Compound & Space group & System & Functional & Remark & Isotropic ²⁷Al HFCC [MHz] & ²⁷Al dipolar hyperfine coupling b (A$_∥$ = a$_{iso}$ + 2b) [MHz] \\
\hline
wurtzite AlN & P63mc & Ga on Al's site next to Zr on Al's site, charge 0, spin 1/2, about Cs symmetry, nucleus: Al with 4 N at 1.85 to 1.90 Å, 3.25 Å from the atom with the most spin, mean of 2 alike & r²SCAN on HSE06 geometries & the isotropic part lacks core polarization & 6.50 & 0.73 \\
corundum (alumina) & - & $\mathrm{Ru_{Al}}$ defect, charge +2, spin 3/2, about C3 symmetry, nucleus: Al with 6 O at 1.82 to 2.05 Å, 3.6 Å from the atom with the most spin, mean of 3 alike & PBEsol on HSE06 geometries & the isotropic part lacks core polarization & 2.10 & 0.70 \\